Calculations on MoP (P-6m2) (+2.25% shear strain between [11-20] and [1-100]) with vdW-DF-C09 yield a lowest q = 0 optical phonon frequency ν_opt (minus sign if imaginary) of 409.7 cm⁻¹.

Calculations on NiAlH6 (R-3, #148) with PBEsol yield a lowest q = 0 optical phonon frequency ν_opt (minus sign if imaginary) of 79.69 cm⁻¹.